- β-SiC, Fe at the C position, q = +1, S = 1/2, Fe displaced into an interstitial-vacancy-like configuration: r2SCAN + T-matrix (remark: not checked against measurements; the defect's scattering is probably a little low; a charged defect's resonance can depend on the cell's size; leaves out scattering by the defect's spin or reorientation) ν<sub>res</sub>, lowest resonant scattering frequency of phonons, sharp or broad, from phase shifts 3.8 THz
- 2H-AlN, C interstitial, in the q = +2 charge state: HSE06 (partly with r2SCAN force constants) + T-matrix (remark: not checked against measurements; the defect's scattering is probably a little low; a charged defect's resonance can depend on the cell's size; from a small supercell, whose images affect the defect strongly; rough, as a distortion around the defect is nearly unstable) ν<sub>res</sub>, lowest resonant scattering frequency of phonons, sharp or broad, from phase shifts 3.1 THz